First-principles data

Formula	Space group	Case	Method	Remark	Result
K<sub>3</sub>PdSc<sub>2</sub>O<sub>6</sub>	C2/m	-	hybrid DFT (HSE06)	-	calculated energy gap 2.52 eV
CaAlIO<sub>6</sub>	P-31c	-	DFT (r2SCAN)	-	3p-projected electron count per Al site in the occupied bands 0.7; normalized first moment of the occupied Al 3p projected density of states about the VBM -3.60 eV; 5p-projected electron count per I site in the occupied bands 1.4; normalized first moment of the occupied I 5p projected density of states about the VBM -5.69 eV; 2p-projected electron count per O site in the occupied bands 5.1; normalized first moment of the occupied O 2p projected density of states about the VBM -2.01 eV
ScGaGe	Cmmm	-	DFT (r2SCAN)	-	Sc-3d N(E<sub>F</sub>) per eV per Sc atom 0.63; Ga-4s N(E<sub>F</sub>) per eV per Ga atom 0.044; Ga-4p N(E<sub>F</sub>) per eV per Ga atom 0.32; Ge-4s N(E<sub>F</sub>) per eV per Ge atom 0.048; Ge-4p N(E<sub>F</sub>) per eV per Ge atom 0.19
Hf2ON2	C2/m	-	DFT (r2SCAN)	-	electron effective mass along the b axis 0.33 m₀; effective electron mass at 8° to the [10−1] direction 0.63 m₀; effective electron mass at 19° to the [101] direction 1.7 m₀
C<sub>19</sub>H<sub>8</sub>AuCl<sub>10</sub>Tl	P-1	-	r2SCAN+rVV10	-	calculated direct band gap with SOC 2.58 eV
Sr<sub>3</sub>Cu<sub>2</sub>O<sub>4</sub>I<sub>2</sub>	I4/mmm	-	r2SCAN+U+rVV10	-	E<sub>hull</sub> 1 meV atom⁻¹; mass per unit volume 5.55 g/cc; ΔE<sub>f</sub> with SOC -2.007 eV/atom
CuMg<sub>30</sub>MnO<sub>32</sub>	P4/mmm	-	r2SCAN+U shifted to the HSE06 gap	-	long-wavelength index of refraction 1.78; electronic part of the relative permittivity (ε<sub>el</sub>) 3.18; real refractive index (589 nm) 2.08; static electronic birefringence 0.251; birefringence (λ = 589 nm) 0.937; direct absorption onset at α = 1 μm⁻¹ 2.26 eV
TiMnPt<sub>2</sub>	Pmmm	-	DFT (r2SCAN)	-	density of states at the Fermi energy 0.65 per eV per atom
CsV<sub>4</sub>Se<sub>8</sub>O<sub>24</sub>Cl	I4	-	r2SCAN+U	-	net magnetic moment μ 0.11 Bohr magnetons per atom
UO<sub>2</sub>Cl<sub>2</sub>	Pnma	-	r2SCAN shifted to the HSE06 gap + SOC	-	refractive index n along [100] at λ = 589 nm 1.97; refractive index along the b axis at 589 nm 2.25; RI at 589 nm (along c) 1.98
Ca<sub>3</sub>Pt<sub>7</sub>B<sub>2</sub>	R-3m	-	DFT (r2SCAN)	-	shear elastic modulus 68.8 GPa; tensile modulus 180 GPa; Poisson's ratio (μ) 0.31; mass per unit volume 12.7 g/cc; B 155 GPa; Ranganathan–Ostoja-Starzewski anisotropy index 0.51
BaPb	Cmcm	-	DFT (r2SCAN)	-	5p-projected electron count per Ba site in the occupied bands 5.9; occupied Ba 5p band center relative to the Fermi level -14.45 eV; 6s-projected electron count per Pb site in the occupied bands 1.7; occupied Pb 6s band center relative to the Fermi level -8.48 eV; 6p-projected electron count per Pb site in the occupied bands 3.5; occupied Pb 6p band center relative to the Fermi level -1.69 eV
MnIrSi	Pnma	-	DFT (r2SCAN)	-	average Bader volume per Mn atom 11.0 Å³; average Bader volume per Ir atom 21.9 Å³; average Bader volume per Si atom 9.8 Å³
Sr<sub>2</sub>(CN<sub>2</sub>)Br<sub>2</sub>	C2/m	-	r2SCAN shifted to the HSE06 gap	-	refractive index along the b axis at 589 nm 1.75; 589 nm refractive index for polarization 23° off the c-axis 1.76; index of refraction at 16° to the a-axis for a wavelength of 589 nm 2.01
Mg<sub>2</sub>Cu<sub>6</sub>Ga<sub>5</sub>	Pm-3	-	DFT (r2SCAN)	metallic, and in good metals electrons carry most of the heat	B/G ratio 2.02; compressional wave velocity 5.06 km/s; v<sub>t</sub> 2.76 km/s; average speed of sound 3.08 km/s; Debye temp. 379 K; glass limit of κ<sub>lat</sub> 1.0 W/m-K
La<sub>2</sub>ScAu<sub>2</sub>	P4/mbm	-	DFT (r2SCAN)	-	calculated energy gap 0.00 eV
Ca<sub>2</sub>LaInSe<sub>4</sub>	P2/m	-	r2SCAN+rVV10	-	B/G ratio 1.99; compressional wave velocity 4.10 km/s; v<sub>t</sub> 2.25 km/s; average speed of sound 2.51 km/s; Debye temp. 245 K; glass limit of κ<sub>lat</sub> 0.52 W/m-K
CrMn<sub>2</sub>AlC	P4/mmm	-	DFT (r2SCAN)	-	net magnetic moment μ 0.00 Bohr magnetons per atom
PbVO3Cl	Pnma	-	r2SCAN+rVV10	-	in-plane effective electron mass m*<sub>e</sub>,∥ 2.6 m₀; density of states effective mass for electrons 7.3 m₀; N<sub>C</sub> (300 K) 5e+20 per cm³; ΔE to next CB 0.00 eV; effective mass of holes 2.9 m₀; in-plane hole effective mass 2.8 m₀
PdSeBr<sub>3</sub>	C2/c	-	r2SCAN+rVV10	-	ΔH<sub>f</sub> -0.25 eV/atom
rock-salt EuS	Fm-3m	151Eu Mössbauer effect	r2SCAN+rVV10	-	δ<sub>IS</sub> (Eu, rel. to EuF<sub>3</sub>) -10.3 mm/s; eQV_zz(Eu) 0.00 mm/s
Pd<sub>6</sub>SnAs	P4/mmm	-	DFT (r2SCAN)	-	4s-projected electron count per As site in the occupied bands 1.7; occupied As 4s band center relative to the Fermi level -11.53 eV; 4p-projected electron count per As site in the occupied bands 3.2; occupied As 4p band center relative to the Fermi level -5.02 eV
CsNiPS4	I4/mcm	-	r2SCAN+rVV10	-	Ni NQCC (absolute value) 75.9 MHz; frequency of the uppermost Ni NQR line 37.9 MHz; EFG V<sub>zz</sub> (P) -0.88 ×10²¹ V/m²; quadrupole asymmetry parameter for phosphorus 0.00; EFG V<sub>zz</sub> (S) 15.7 ×10²¹ V/m²; quadrupole asymmetry parameter for sulfur 0.72
Fr<sub>2</sub>SnAs<sub>2</sub>S<sub>6</sub>	P-3m1	-	r2SCAN+rVV10 shifted to the HSE06 gap	-	calculated excess of the optical onset over the energy gap 0.83 eV; direct absorption onset at α = 10 μm⁻¹ 3.20 eV; 589 nm absorption coefficient due to k-conserving transitions 3.7 per μm; η<sub>max</sub> of an ideal 0.5 μm thick solar cell (direct transitions only) 12.1 %
Mg<sub>8</sub>IrAu<sub>2</sub>	C2/m	-	DFT (r2SCAN)	-	elastic modulus c<sub>11</sub> 99.8 GPa; elastic modulus c<sub>12</sub> 33.2 GPa; elastic modulus c<sub>13</sub> 40.2 GPa; elastic modulus c<sub>22</sub> 127 GPa; elastic modulus c<sub>23</sub> 52.2 GPa; elastic modulus c<sub>33</sub> 114 GPa
K<sub>2</sub>NaCdF<sub>6</sub>	P2<sub>1</sub>/c	-	DFT (r2SCAN)	-	ΔH<sub>f</sub> -2.55 eV/atom
RbAgCdBr<sub>4</sub>	P2<sub>1</sub>/m	-	r2SCAN+rVV10	-	ΔH<sub>f</sub> -1.10 eV/atom
V2NiIr9	P4/mmm	-	DFT (r2SCAN)	-	unscreened plasma frequency 3.94 eV; root-mean-square Fermi velocity 2.96 ×10⁵ m/s; ρλ 11.3 ×10⁻¹⁶ Ω m²; minimum plasma frequency 3.31 eV; plasma frequency along the direction where it is highest 4.23 eV; figure of merit ρλ along the optimal transport axis 9.77 ×10⁻¹⁶ Ω m²
Hf2Rh2BiSb	Pm	-	DFT (r2SCAN)	-	volume 21.1 Å³/atom
In<sub>2</sub>PuO<sub>6</sub>	P4<sub>2</sub>/mnm	-	hybrid DFT (HSE06)	-	calculated energy gap 2.48 eV
Ni3Zn2Ga2	R-3m	-	DFT (r2SCAN)	-	ε<sub>2</sub>^inter(0.5 eV) 31; ε<sub>2</sub>^inter(0.75 eV) 24; ε<sub>2</sub>^inter(1 eV) 36; ε<sub>2</sub>^inter(1.25 eV) 31; ε<sub>2</sub>^inter(1.5 eV) 26; ε<sub>2</sub>^inter(2 eV) 12
Cs<sub>6</sub>HI<sub>3</sub>Cl<sub>2</sub>	C2/m	-	r2SCAN+rVV10	-	volume 46.7 Å³/atom